DFT results

reaction N2H4* → 2 NH2* on Ru(0001) precovered with 1.9 chd per nm², 1.59 nm² cell, chd: 1,3-cyclohexadiene; optB88-vdW//rev-vdW-DF2 (remark: the same calculation in rev-vdW-DF2 missed its lab check on clean surfaces' barriers; any barrier to entering the layer is left out); apparent activation energy relative to the gas-phase reactant: -1.08 eV
reaction Mo(CH2CHCH2)Cp(CO)2* → Mo(CH2CHCH2)(CO)2* + (Cp)* on Mo(110) precovered with 11.4 O per nm², supercell area of 1.75 nm²; optB88-vdW//rev-vdW-DF2 (remark: the same calculation in rev-vdW-DF2 missed its lab check on clean surfaces' barriers; the layer has a lower arrangement that the search missed; the layer rearranges into a higher form than its reference, and a lower one may exist; a lower path may have been missed; only an estimate, as no saddle converged; DFT didn't follow the whole path); apparent activation energy relative to the gas-phase reactant: 1.76 eV
the reaction IrF6* → IrF5* + F* on Ir(211) precovered with 7.3 O per nm², 1.09 nm² cell; rev-vdW-DF2 (remark: this method missed its lab check on clean surfaces' barriers; the layer rearranges into a higher form than its reference, and a lower one may exist; any barrier to entering the layer is left out); apparent activation energy relative to the gas-phase reactant: -0.67 eV
elementary step RhCl(PF3)2* → Rh(PF3)2* + Cl* on O-covered Rh(211) with 7.9 preadsorbed O atoms per nm², supercell area of 1.78 nm²; rev-vdW-DF2 (remark: this method missed its lab check on clean surfaces' barriers; the barrier may be far too high, as the path may not begin at the reactant's lowest pose; the saddle has no imaginary mode on a rigid slab; the layer rearranges into a higher form than its reference, and a lower one may exist); apparent activation energy relative to the gas-phase reactant: -2.04 eV